Simulation summary

Calculations on triclinic CuMg₂As₂O₈ [P1̄, No. 2] with r2SCAN (remark: doubtful: two programs disagree under PBEsol) yield an average electron effective mass of 6.92 m_0.
Calculations on trigonal Sc₂YAlN₄ [P3m1, No. 156] (with the lattice vectors of Sc₂InAlN₄) with r2SCAN yield a min. optical phonon freq. at Γ (imag. as negative) of 87.07 cm⁻¹, a relative permittivity ε_r (electronic contribution, averaged over directions) of 5.854, a directionally averaged long-wavelength refractive index of 2.420 and an optical anisotropy Δn (n_e − n_o) of -0.040.
Calculations on hexagonal TiBiTe₂ [P6̄m2, No. 187] with rSCAN yield a volume per atom of 29.8 Å³ per atom.
Calculations on orthorhombic Sr₂Pd₃ [Immm, No. 71] with r2SCAN yield a min. optical phonon freq. at Γ (imag. as negative) of 75.33 cm⁻¹.
Calculations on cubic LiScC [F4̄3m, No. 216] (ε_[111] = +2%, uniaxial) with SCAN yield a volume per atom of 12.5 Å³ per atom.
With PBEsol, we obtain for hexagonal AgAlS₂ [P6₃/mmc, No. 194] (remark: without LO-TO splitting) an ω_max(Γ) of 490 cm⁻¹.
With r2SCAN, we obtain for CrNi3Zn2 [P4/mmm] (on the lattice of MoNi3Zn2) a min. optical phonon freq. at Γ (imag. as negative) of 102.6 cm⁻¹.
Calculations on chalcopyrite CuInS₂ [I4̄2d, No. 122] ((001) biaxial strain, ε = +2%) with PET-MAD-S 1.6 (machine-learned potential) yield a min. optical phonon freq. at Γ (imag. as negative) of 65.33 cm⁻¹.
With r2SCAN, we obtain for chalcopyrite GaAlP₂ ((001)-plane biaxial strain: +3%, cell clamped out of plane) an E_strain of 21.59 meV/atom and an avg. in-plane stress (+ = tension) of 5.410 GPa.
Calculations on tetragonal CuCd₂GaSe₄ [I4̄, No. 82] ((110) biaxial strain, ε = -2.4%) with r2SCAN (remark: without LO-TO splitting) yield an ω_max(Γ) of 250 cm⁻¹.
With HSE06, we obtain for cubic Nb₆SnBi [Pm3̄, No. 200] a volume per atom of 18.7 Å³ per atom.
With r2SCAN, we obtain for monoclinic Li₂In₂Se₃Te [C2, No. 5] a volume per atom of 28.0 Å³ per atom.
With PBEsol, we obtain for hexagonal Ti₂Sn [P6₃/mmc, No. 194] ((0001) biaxial strain, ε = +1.5%) (remark: without LO-TO splitting) an ω_max(Γ) of 292 cm⁻¹.
With PBEsol, we obtain for AlB4N5 [R3m] (-0.5% biaxial strain in the (0001) plane) an E_strain of 0.960 meV/atom and an avg. in-plane stress (+ = tension) of -4.173 GPa.
With r2SCAN+SOC, we obtain for FrK3I4 [Cmmm] a hole eff. mass (directional harmonic avg.) of 1.080 m_0.
With r2SCAN+rVV10, we obtain for monoclinic SnGe₃SeTe₃ [Pm, No. 6] ((001)-plane biaxial strain: -1.5%, cell clamped out of plane) a min. optical phonon freq. at Γ (imag. as negative) of 25.16 cm⁻¹.
Calculations on rhombohedral KInCl₃ [R3, No. 146] ((0001) biaxial strain, ε = -1%) with HSEsol yield a calculated direct band gap of 3.297 eV.
With r2SCAN, we obtain for monoclinic Na₂CN₂ [C2/m, No. 12] a calculated E_g of 3.75 eV.
With HISS+SOC, we obtain for monoclinic Al₄N₂PSb [Cm, No. 8] a mean density of states in a window of roughly ±0.2 eV centred on E_F of 0.249 states/eV per atom.
Calculations on monoclinic PtSSe [C2/m, No. 12] ((100) biaxial strain, ε = +1.2%) with DD-RSH-CAM yield a calculated E_g of 1.03 eV.
With PBEsol, we obtain for SrZnOTe [Cmc21] a heat of formation of -1.60 eV atom⁻¹.
Calculations on monoclinic Cu₃InGa₂Te₆ [Cm, No. 8] with PBEsol yield a heat of formation of -0.18 eV atom⁻¹.
With HSE06, we obtain for BaMgPt2Al [I-4m2] a calculated E_g of 0.00 eV.
Calculations on triclinic In₂AlGa₃P₆ [P1, No. 1] with PBEsol yield a hole eff. mass (directional harmonic avg.) of 0.211 m_0, a Hill shear modulus of 43.53 GPa, a Young's modulus (Voigt–Reuss–Hill average) of 110.2 GPa, a largest normal-mode wavenumber at the simulation cell's Brillouin-zone center of 432.2 cm⁻¹, a mixing enthalpy with respect to Cc InAl₂P₃ and Cc InGa₂P₃ of 1.332 meV/atom and a Poisson's ratio ν_H in the Hill approximation of 0.266.
With r2SCAN, we obtain for CdHgZn2Te4 [P-42m] a volume per atom of 31.8 Å³ per atom.
Calculations on trigonal CsScCdCl₆ [P312, No. 149] with LDA yield a heat of formation of -1.95 eV atom⁻¹.
With r2SCAN, we obtain for monoclinic W₂Ru₂CN [Pm, No. 6] a resistivity ρ at 300 K of 64.2 μΩ-cm.
With HSE06, we obtain for Ti₂AlN MAX phase (ε_[11̄00] = -1%, uniaxial) (remark: without LO-TO splitting) an ω_max(Γ) of 631 cm⁻¹.
With PET-OMat-S (machine-learned potential), we obtain for monoclinic FeCr₂S₄ [C2/m, No. 12] (under 12 GPa) a min. optical phonon freq. at Γ (imag. as negative) of 175.7 cm⁻¹.
Calculations on triclinic Na₂YAgI₅Br [P1, No. 1] with r2SCAN+D3(BJ)-ATM yield a heat of formation of -1.56 eV atom⁻¹.
With mBEEF, we obtain for CoNi2Ga [P4/mmm] (on the lattice of PtNi2Ga) a calculated E_g of 0.00 eV.
Calculations on rhombohedral HgAlPSe [R3m, No. 160] with PET-OMat-S (machine-learned potential) yield an elastic stiffness constant C44 of 23.94 GPa, a Poisson's ratio ν_H in the Hill approximation of 0.298, a longitudinal sound speed in the polycrystalline material of 4.130 km s⁻¹, a polycrystalline transverse sound velocity of 2.213 km s⁻¹ and a Debye temperature from elastic constants of 252.5 K.